When Al₃CoO₆ [R32, No. 155] (NM calculation) is calculated with r²SCAN, the cell volume per atom is 8 Å^3/atom.

We ran PBEsol on Al₅PdFe₃Li [R3m, No. 160] and found that its cell volume per atom is 12 Å^3/atom.

We ran r²SCAN on Sc₃MgGeN₅ [Cmc2₁, No. 36] and found that its cell volume per atom is 11 Å^3/atom.

When Co₃ZrGe₃ [P2₁/m, No. 11] (NM calculation) is calculated with r²SCAN, the cell volume per atom is 15 Å^3/atom.

When BiGeRuO7 [P-1] is calculated with r²SCAN+rVV10, the cell volume per atom is 14 Å^3/atom.

We ran r²SCAN on Li₂B₃O₄N [Cmc2₁, No. 36] and found that its cell volume per atom is 7 Å^3/atom.

When GaMn₆Ge [I-4m2, No. 119] is calculated with PBEsol, the cell volume per atom is 12 Å^3/atom.

We ran vdW-DF3-opt2 on MoLiO₃ [R3c, No. 161] and found that its cell volume per atom is 10 Å^3/atom.